Computed values

PBEsol gives PdPt2NiGe2 in P3m1 a density of states within about 0.2 eV of the Fermi energy of 0.397 states/eV per atom.
MS1 gives UPd₂Si₂ in I4/mmm, No. 139 ((001) biaxial strain, ε = +3.6%) a magnetic moment per atom of 0.0 μ_B/atom.